{"formula": "HgBe2ZnS2Se2", "sg": "Cmm2, orthorhombic", "xc": "DFT (PBEsol)", "effective mass of electrons [m_0]": 0.16}
{"formula": "HgCd2Sn2Te5", "sg": "Imm2, orthorhombic", "xc": "DFT (PBEsol)", "atomic volume [Å³ per atom]": 28.5}